Calculations on tetragonal Au4Mg3Y (P4/mmm) with DFT-r2SCAN yield a unscreened plasma energy of free electrons of 6.95 eV, a least unscreened plasma energy over polarisations of 6.78 eV, a lowest plasmon of 10.57 eV, a plasmonic quality −ε1/ε2 at 633 nm of 1.9, a sunlight absorbed by an opaque piece of 20 % and a daylight through a 10 nm film of 36 %.
Calculations on Sr2IrPtAl4 (Amm2) with DFT-r2SCAN yield a unscreened plasma energy of free electrons of 4.04 eV, a least unscreened plasma energy over polarisations of 2.70 eV, a lowest plasmon of 13.78 eV, a plasmonic quality −ε1/ε2 at 633 nm of 0.68, a sunlight absorbed by an opaque piece of 43 % and a daylight through a 10 nm film of 46 %.
Calculations on orthorhombic ZnPd5Mg2 (Pbam) with DFT-r2SCAN yield a unscreened plasma energy of free electrons of 4.42 eV, a least unscreened plasma energy over polarisations of 3.85 eV, a plasmonic quality −ε1/ε2 at 633 nm of 0.52, a sunlight absorbed by an opaque piece of 35 %, a daylight through a 10 nm film of 27 % and a width of hyperbolic range of 0.00 eV.
Calculations on orthorhombic CuLaAsP (Imm2) with DFT-r2SCAN yield a unscreened plasma energy of free electrons of 2.75 eV, a least unscreened plasma energy over polarisations of 2.49 eV, a lowest plasmon of 15.30 eV, a sunlight absorbed by an opaque piece of 58 %, a daylight through a 10 nm film of 29 % and a width of hyperbolic range of 0.00 eV.
With DFT-r2SCAN, we obtain for tetragonal WV (P4/nmm) a unscreened plasma energy of free electrons of 7.18 eV, a lowest plasmon of 10.90 eV, a plasmonic quality −ε1/ε2 at 633 nm of 0.01, a sunlight absorbed by an opaque piece of 36 %, a daylight through a 10 nm film of 18 % and a width of hyperbolic range of 0.00 eV.
With DFT-r2SCAN, we obtain for tetragonal Pd4RuTi3 (P4/mmm) a unscreened plasma energy of free electrons of 3.68 eV, a least unscreened plasma energy over polarisations of 2.59 eV, a lowest plasmon of 10.13 eV, a sunlight absorbed by an opaque piece of 47 %, a daylight through a 10 nm film of 17 % and a width of hyperbolic range of 0.00 eV.
With DFT-r2SCAN, we obtain for Sr3Au4Zn2Al2 (P-3m1) a unscreened plasma energy of free electrons of 4.87 eV, a least unscreened plasma energy over polarisations of 3.44 eV, a lowest plasmon of 8.64 eV, a plasmonic quality −ε1/ε2 at 633 nm of 0.46, a sunlight absorbed by an opaque piece of 34 % and a daylight through a 10 nm film of 33 %.
With DFT-r2SCAN, we obtain for ZrNiAl-type SnPdYb a unscreened plasma energy of free electrons of 3.09 eV, a least unscreened plasma energy over polarisations of 2.75 eV, a lowest plasmon of 13.28 eV, a plasmonic quality −ε1/ε2 at 633 nm of 0.01, a sunlight absorbed by an opaque piece of 44 % and a daylight through a 10 nm film of 27 %.
Calculations on tetragonal Zn4PtRh3 (P4/mmm) with DFT-r2SCAN yield a unscreened plasma energy of free electrons of 6.09 eV, a least unscreened plasma energy over polarisations of 5.17 eV, a lowest plasmon of 19.24 eV, a plasmonic quality −ε1/ε2 at 633 nm of 0.14, a sunlight absorbed by an opaque piece of 36 % and a daylight through a 10 nm film of 27 %.
With DFT-r2SCAN, we obtain for orthorhombic Al11Zr4Si (Pmmm) a unscreened plasma energy of free electrons of 4.27 eV, a least unscreened plasma energy over polarisations of 3.24 eV, a lowest plasmon of 16.63 eV, a sunlight absorbed by an opaque piece of 42 %, a daylight through a 10 nm film of 15 % and a width of hyperbolic range of 0.00 eV.
With DFT-r2SCAN, we obtain for cubic Ti3PS3 (I4_132) a unscreened plasma energy of free electrons of 0.97 eV, a lowest plasmon of 20.81 eV, a sunlight absorbed by an opaque piece of 52 %, a daylight through a 10 nm film of 41 % and a mean interband ε2 from 800 to 2500 nm of 33.
With DFT-r2SCAN, we obtain for orthorhombic Al2CuW (Cmmm) a unscreened plasma energy of free electrons of 5.87 eV, a least unscreened plasma energy over polarisations of 5.57 eV, a lowest plasmon of 18.57 eV, a sunlight absorbed by an opaque piece of 43 %, a daylight through a 10 nm film of 26 % and a width of hyperbolic range of 0.00 eV.
With DFT-r2SCAN, we obtain for orthorhombic Ga8Ag3Sr3 (Immm) a unscreened plasma energy of free electrons of 3.90 eV, a least unscreened plasma energy over polarisations of 3.55 eV, a lowest plasmon of 12.07 eV, a plasmonic quality −ε1/ε2 at 633 nm of 0.12, a sunlight absorbed by an opaque piece of 40 % and a daylight through a 10 nm film of 19 %.
With DFT-r2SCAN, we obtain for Zr4RhCu3 (R-3m) a unscreened plasma energy of free electrons of 3.48 eV, a least unscreened plasma energy over polarisations of 3.15 eV, a lowest plasmon of 13.81 eV, a plasmonic quality −ε1/ε2 at 633 nm of 0.44, a sunlight absorbed by an opaque piece of 38 % and a daylight through a 10 nm film of 35 %.
With DFT-r2SCAN, we obtain for monoclinic Al3RuY3 (C2/m) a unscreened plasma energy of free electrons of 2.73 eV, a least unscreened plasma energy over polarisations of 1.66 eV, a lowest plasmon of 14.07 eV, a plasmonic quality −ε1/ε2 at 633 nm of 0.10, a sunlight absorbed by an opaque piece of 42 % and a daylight through a 10 nm film of 30 %.
Calculations on Ag3Zn2Ga3 (P-1) with DFT-r2SCAN yield a unscreened plasma energy of free electrons of 7.80 eV, a least unscreened plasma energy over polarisations of 7.06 eV, a lowest plasmon of 12.08 eV, a plasmonic quality −ε1/ε2 at 633 nm of 0.96, a sunlight absorbed by an opaque piece of 22 % and a daylight through a 10 nm film of 19 %.
With DFT-r2SCAN, we obtain for La2Pt6ZnB (R-3m) a unscreened plasma energy of free electrons of 3.10 eV, a least unscreened plasma energy over polarisations of 2.44 eV, a lowest plasmon of 12.46 eV, a sunlight absorbed by an opaque piece of 46 %, a daylight through a 10 nm film of 20 % and a width of hyperbolic range of 0.00 eV.
With DFT-r2SCAN, we obtain for monoclinic Zn2IrTi (P2_1/m) a unscreened plasma energy of free electrons of 3.89 eV, a least unscreened plasma energy over polarisations of 2.82 eV, a lowest plasmon of 15.12 eV, a sunlight absorbed by an opaque piece of 45 %, a daylight through a 10 nm film of 23 % and a width of hyperbolic range of 0.00 eV.
With DFT-r2SCAN, we obtain for cubic GaNiSi (F-43m) a unscreened plasma energy of free electrons of 7.72 eV, a lowest plasmon of 17.38 eV, a sunlight absorbed by an opaque piece of 35 %, a daylight through a 10 nm film of 45 % and a mean interband ε2 from 800 to 2500 nm of 6.7.
Calculations on orthorhombic RhMgSi (Pnma) with DFT-r2SCAN yield a unscreened plasma energy of free electrons of 4.41 eV, a least unscreened plasma energy over polarisations of 3.59 eV, a lowest plasmon of 18.36 eV, a plasmonic quality −ε1/ε2 at 633 nm of 0.27, a sunlight absorbed by an opaque piece of 44 % and a daylight through a 10 nm film of 31 %.
Calculations on tetragonal InPd6La (P4/mmm) with DFT-r2SCAN yield a unscreened plasma energy of free electrons of 3.14 eV, a lowest plasmon of 9.76 eV, a sunlight absorbed by an opaque piece of 44 %, a daylight through a 10 nm film of 19 %, a width of hyperbolic range of 0.00 eV and a mean interband ε2 from 800 to 2500 nm of 30.
Calculations on MgZr4Rh5 (P4/mmm) with DFT-r2SCAN yield a unscreened plasma energy of free electrons of 4.74 eV, a least unscreened plasma energy over polarisations of 3.02 eV, a lowest plasmon of 11.72 eV, a plasmonic quality −ε1/ε2 at 633 nm of 0.16, a sunlight absorbed by an opaque piece of 42 % and a daylight through a 10 nm film of 37 %.
Calculations on tetragonal Ni2Ti2GeSb (I-42d) with DFT-r2SCAN yield a unscreened plasma energy of free electrons of 2.84 eV, a least unscreened plasma energy over polarisations of 2.64 eV, a lowest plasmon of 16.88 eV, a sunlight absorbed by an opaque piece of 55 %, a daylight through a 10 nm film of 19 % and a width of hyperbolic range of 0.00 eV.
With DFT-r2SCAN, we obtain for cubic Sn2Ti6N (Fm-3m) a unscreened plasma energy of free electrons of 1.92 eV, a lowest plasmon of 16.48 eV, a sunlight absorbed by an opaque piece of 45 %, a daylight through a 10 nm film of 25 % and a mean interband ε2 from 800 to 2500 nm of 42.
Calculations on tetragonal TlPd6Pa (P4/mmm) with DFT-r2SCAN yield a unscreened plasma energy of free electrons of 2.25 eV, a least unscreened plasma energy over polarisations of 1.55 eV, a lowest plasmon of 10.19 eV, a sunlight absorbed by an opaque piece of 44 %, a daylight through a 10 nm film of 15 % and a width of hyperbolic range of 0.00 eV.
Calculations on tetragonal Ga2Mg6Ca (P4/mmm) with DFT-r2SCAN yield a unscreened plasma energy of free electrons of 5.38 eV, a least unscreened plasma energy over polarisations of 4.89 eV, a lowest plasmon of 11.65 eV, a plasmonic quality −ε1/ε2 at 633 nm of 0.96, a sunlight absorbed by an opaque piece of 25 % and a daylight through a 10 nm film of 20 %.
Calculations on Er2Cu2In (P4/mbm) with DFT-r2SCAN yield a unscreened plasma energy of free electrons of 4.14 eV, a least unscreened plasma energy over polarisations of 3.42 eV, a lowest plasmon of 13.73 eV, a plasmonic quality −ε1/ε2 at 633 nm of 0.15, a sunlight absorbed by an opaque piece of 40 % and a daylight through a 10 nm film of 33 %.
With DFT-r2SCAN, we obtain for tetragonal Zn2CuHf3 (P4/mmm) a unscreened plasma energy of free electrons of 3.12 eV, a least unscreened plasma energy over polarisations of 2.95 eV, a lowest plasmon of 15.15 eV, a sunlight absorbed by an opaque piece of 46 %, a daylight through a 10 nm film of 21 % and a width of hyperbolic range of 0.00 eV.
With DFT-r2SCAN, we obtain for orthorhombic Zn2Au4ZrSc2 (Amm2) a unscreened plasma energy of free electrons of 3.20 eV, a least unscreened plasma energy over polarisations of 2.21 eV, a lowest plasmon of 12.21 eV, a plasmonic quality −ε1/ε2 at 633 nm of 0.10, a sunlight absorbed by an opaque piece of 42 % and a daylight through a 10 nm film of 24 %.
With DFT-r2SCAN, we obtain for orthorhombic Ga3AgCa4 (Pmm2) a unscreened plasma energy of free electrons of 3.65 eV, a least unscreened plasma energy over polarisations of 1.62 eV, a lowest plasmon of 11.86 eV, a plasmonic quality −ε1/ε2 at 633 nm of 0.60, a sunlight absorbed by an opaque piece of 37 % and a daylight through a 10 nm film of 38 %.
With DFT-r2SCAN, we obtain for orthorhombic Ir2FeW (Pmmm) a unscreened plasma energy of free electrons of 6.29 eV, a least unscreened plasma energy over polarisations of 5.30 eV, a sunlight absorbed by an opaque piece of 37 %, a daylight through a 10 nm film of 11 %, a width of hyperbolic range of 0.00 eV and a mean interband ε2 from 800 to 2500 nm of 29.
With DFT-r2SCAN, we obtain for tetragonal MoW5V4 (P4/mmm) a unscreened plasma energy of free electrons of 6.98 eV, a least unscreened plasma energy over polarisations of 6.45 eV, a lowest plasmon of 16.18 eV, a plasmonic quality −ε1/ε2 at 633 nm of 0.02, a sunlight absorbed by an opaque piece of 35 % and a daylight through a 10 nm film of 18 %.